The reaction Si-C + H2S → Si-SH + H-C of one molecule with one Si-C bond in hydrogenated amorphous silicon carbon nitride (SiCN:H) with 39 at.% H (model composition Si₃₆N₂₂C₂₈H₅₄) (TS for breaking one 1.92 Å Si-C bond singled out for low TS energy, attacked Si center bearing 2 N and 2 C, outgoing C attached to 1 H and 3 Si with its other bonds 93°, 102° and 146° from the one that breaks) was studied in r²SCAN+rVV10 (remark: the glass is a bond-switching model; a higher saddle may lie on the way), where its imaginary frequency (rest of the glass fixed) equals 7 cm^-1, its d(Si–C) between the attacked and leaving atoms equals 2.24 Å, its distance from the molecule-derived S to the attacked Si site equals 3.15 Å, its distance between the attacking molecule's sulfur and the transferring hydrogen equals 2.11 Å and its separation between the departing carbon and the hydrogen being transferred equals 1.15 Å.